Simulation summary

GGA-PBEsol gives Fe<sub>5</sub>Ni<sub>6</sub>Al (space group Immm, orthorhombic) (-0.75% uniaxial strain along [001]) a first-shell Ni bond distance (max.) of 2.534 Å and an average Poisson strain of 0.288 %.
r²SCAN gives Sc<sub>2</sub>Ni<sub>2</sub>Ge<sub>3</sub> (space group Cmcm, orthorhombic) (-1.5% biaxial strain in the (001) plane) a first-shell Ni bond distance (max.) of 2.874 Å and a lattice strain Δd/d<sub>0</sub> of the (001) planes of 1.030 %.
r²SCAN gives OsRhPtNi (space group Pmmm) a first-shell Ni bond distance (max.) of 2.684 Å.
r²SCAN gives La<sub>2</sub>LuNiAl<sub>3</sub>Ge<sub>2</sub> (space group Amm2, orthorhombic) (+2% uniaxial strain along [010]) a first-shell Ni bond distance (max.) of 3.019 Å and an average Poisson strain of -0.614 %.
r²SCAN gives Mo2WCo5Ni4 (space group Pmm2) (at 6 GPa) a first-shell Ni bond distance (max.) of 2.564 Å and a volume change of -2.071 %.
r²SCAN predicts that Ni<sub>2</sub>GeSi (space group Pmc2<sub>1</sub>, orthorhombic) (+0.8% uniaxial strain along [100]) has a first-shell Ni bond distance (max.) of 2.750 Å.
r²SCAN predicts that IrNi<sub>3</sub>Ge<sub>2</sub>Si<sub>2</sub> (space group Pm, monoclinic) (+2.4% uniaxial strain along [001]) has a first-shell Ni bond distance (max.) of 2.904 Å and an average Poisson strain of -0.736 %.
r²SCAN gives Ru<sub>3</sub>Ni<sub>2</sub>Al<sub>5</sub> (space group P2/m, monoclinic) (+1.5% biaxial strain in the (001) plane) a first-shell Ni bond distance (max.) of 3.068 Å and a lattice strain Δd/d<sub>0</sub> of the (001) planes of -1.068 %.
r²SCAN gives Ni5Ag3 (space group Fmmm) (-1.2% uniaxial strain along [100]) a first-shell Ni bond distance (max.) of 2.881 Å and an average Poisson strain of 0.436 %.
GGA-PBEsol gives IrCo3Ni (space group Imm2) (+2% biaxial strain in the (010) plane) a first-shell Ni bond distance (max.) of 2.604 Å and a lattice strain Δd/d<sub>0</sub> of the (010) planes of -2.222 %.
r²SCAN gives NiPt<sub>3</sub>Te<sub>4</sub> (space group Fmmm, orthorhombic) a first-shell Ni bond distance (max.) of 2.507 Å.
r²SCAN predicts that MnNiV<sub>2</sub>O<sub>7</sub> (space group C2, monoclinic) (-3% uniaxial strain along [001]) (remark: not the ground state) has a first-shell Ni bond distance (max.) of 2.069 Å and an average Poisson strain of 1.298 %.